Simulation summary

When AlNbHfY (Pmm2) is calculated with PBEsol, the electronic density of states near the Fermi level (within about 0.2 eV) is 1.235 states/eV per atom and the average Fermi velocity is 2.692 10⁵ m/s.

We ran LAK on sodium antimonide (Pmm2) (at 4 GPa) (remark: doubtful) and found that its electronic density of states near the Fermi level (within about 0.2 eV) is 0.190 states/eV per atom and its average Fermi velocity is 7.853 10⁵ m/s.

We ran PBE on RuPbO₃ (R3m) (remark: not the ground state) and found that its average volume per atom is 12.9 Å^3/atom.

We ran LDA on Mo6C5 (C2/m) and found that its average distance from the Mo site to its 5 nearest neighbors is 2.133 angstrom.

We ran PBE on SrHgPbSe3 (P-6) and found that its formation energy is -0.53 eV atom⁻¹.

When VMg₂O₄ (I4₁/amd) is calculated with PBE+U, the magnetic moment per atom is 0.14 Bohr magnetons per atom.

We ran optB88-vdW on Pb3ZrTi2O9 (P4mm) and found that its calculated minimum direct energy gap is 2.130 eV.

We ran PET-OMat-S (machine-learned potential) on CaMn₂SbBi (P3m1) (-0.8% uniaxial strain along [11-20]) and found that its average volume per atom is 27.1 Å^3/atom.

We ran PET-OMat-S (machine-learned potential) on fluorite-type LuH2 (Fm-3m) (-3% biaxial strain in the (001) plane) and found that its elastic strain energy is 8.607 meV per atom and its mean in-plane stress σ∥ (positive = tensile) is -4.622 GPa.

When Ga₅InP₆ (Cm) (+3% biaxial strain in the (001) plane) is calculated with GFN1-xTB (tight binding), the average volume per atom is 23.6 Å^3/atom.

When SnO2 (P63/mmc) is calculated with PBEsol, the calculated density is 2.893 g cm⁻³, the mean distance to the closest neighbouring atom is 1.915 angstrom, the a-axis length is 6.255 angstrom, the c-axis lattice parameter is 10.21 angstrom and the average distance from the Sn site to its 4 nearest neighbors is 1.915 angstrom. Experiment gives SnO2 (cassiterite, P42/mnm) a density of 6.99 g/cm³ (gem-quality mineral).

We ran PBE on MoNbAl4 (P2) (at 10 GPa) and found that its a-axis length is 4.822 angstrom, its cell length b is 6.803 angstrom, its c-axis lattice parameter is 8.317 angstrom, its calculated density is 5.419 g cm⁻³, its mean distance to the closest neighbouring atom is 2.611 angstrom and its shortest Mo–neighbor distance in the first coordination shell is 2.582 angstrom.